Calculations on SrSn3S4 in R3 with r2SCAN+rVV10 yield a mass density of 4.50 g/cm3 and an atomization energy per atom of 4.07 eV/atom.

With r2SCAN, we obtain for cubic ordered Mg<sub>0.25</sub>Zn<sub>0.75</sub>Se in P-43m, no. 215 a mass density of 4.71 g/cm3, an E<sub>compound</sub> − E<sub>competing</sub> phases of 14 meV per atom and an atomization energy per atom of 3.02 eV/atom.

Calculations on hcp Hf in P63/mmc with r2SCAN yield a mass density of 13.26 g/cm3, an E<sub>compound</sub> − E<sub>competing</sub> phases of 0 meV per atom, an atomization energy per atom of 6.36 eV/atom and a DOS(E<sub>F</sub>) of 0.62 per eV per atom. Measurements on it find a density of 13.3 g/cm³ (α) and a cohesive energy of 619.4 kJ/mol.

With r2SCAN+rVV10, we obtain for rhombohedral As1 H1 Si1 in R3m, no. 160 a mass density of 2.97 g/cm3, an E<sub>compound</sub> − E<sub>competing</sub> phases of 47 meV per atom and an atomization energy per atom of 3.43 eV/atom.

With r2SCAN, we obtain for rhombohedral Ge1 O6 Sn2 Ti1 in R3m, no. 160 a mass density of 6.29 g/cm3, an E<sub>compound</sub> − E<sub>competing</sub> phases of 198 meV per atom and an atomization energy per atom of 5.13 eV/atom.

With r2SCAN, we obtain for monoclinic niobium diphosphide in C2/m, no. 12 a mass density of 5.33 g/cm3, an E<sub>compound</sub> − E<sub>competing</sub> phases of -26 meV per atom, an atomization energy per atom of 5.17 eV/atom and a DOS(E<sub>F</sub>) of 0.04 per eV per atom. In experiments on it, the density is 5.392 g/cm³ (X-ray).

With r2SCAN, we obtain for rhombohedral Br2 Cu2 Se2 Sn1 in R-3m, no. 166 a mass density of 5.34 g/cm3, an E<sub>compound</sub> − E<sub>competing</sub> phases of 65 meV per atom, an atomization energy per atom of 3.10 eV/atom and a DOS(E<sub>F</sub>) of 0.43 per eV per atom.

With r2SCAN, we obtain for trigonal Ag1 In1 P2 Sr1 in P3m1, no. 156 a mass density of 5.20 g/cm3, an E<sub>compound</sub> − E<sub>competing</sub> phases of 44 meV per atom, an atomization energy per atom of 3.41 eV/atom and a DOS(E<sub>F</sub>) of 0.06 per eV per atom.

With r2SCAN, we obtain for Si2Se3 in C2 a mass density of 3.50 g/cm3, an E<sub>compound</sub> − E<sub>competing</sub> phases of 39 meV per atom and an atomization energy per atom of 3.82 eV/atom.

With r2SCAN, we obtain for triclinic Cu1 Mo1 O7 W1 in P-1, no. 2 a mass density of 5.76 g/cm3, an E<sub>compound</sub> − E<sub>competing</sub> phases of 54 meV per atom and an atomization energy per atom of 5.60 eV/atom.

Calculations on BaNiO3 in P63cm with r2SCAN+U yield a mass density of 6.12 g/cm3 and an E<sub>compound</sub> − E<sub>competing</sub> phases of -69 meV per atom.

With r2SCAN, we obtain for orthorhombic hexaindium heptasulfide in Pmmn, no. 59 a mass density of 3.61 g/cm3, an E<sub>compound</sub> − E<sub>competing</sub> phases of 70 meV per atom and an atomization energy per atom of 3.36 eV/atom.

With r2SCAN+rVV10, we obtain for triclinic F2 Mg3 O10 S6 Si4 W3 in P-1, no. 2 a mass density of 4.85 g/cm3, an E<sub>compound</sub> − E<sub>competing</sub> phases of 8 meV per atom and an atomization energy per atom of 5.99 eV/atom.

Calculations on orthorhombic Ba4 F1 Ge4 H5 Pd2 Rh2 Sr1 in Imm2, no. 44 with r2SCAN yield a mass density of 5.89 g/cm3, an E<sub>compound</sub> − E<sub>competing</sub> phases of 41 meV per atom, an atomization energy per atom of 3.98 eV/atom and a DOS(E<sub>F</sub>) of 0.33 per eV per atom.

Calculations on LiVO3 in R-3 with r2SCAN+rVV10 yield a mass density of 3.69 g/cm3, an E<sub>compound</sub> − E<sub>competing</sub> phases of -11 meV per atom and an atomization energy per atom of 5.58 eV/atom. Measurements on LiVO3 (C2/c) find a density of 3.005 g/cm³ (single crystal, Archimedes).

With PBEsol, we obtain for cubic Be2 Pd1 in Fd-3m, no. 227 a mass density of 6.99 g/cm3, an E<sub>compound</sub> − E<sub>competing</sub> phases of 54 meV per atom and a DOS(E<sub>F</sub>) of 0.47 per eV per atom.